DFT results

| formula | symmetry | system | method | calculated Eg (direct) [eV] |
|---|---|---|---|---|
| CO2 | R-3m | under 3 GPa pressure | HSE06+D3 | 9.577 |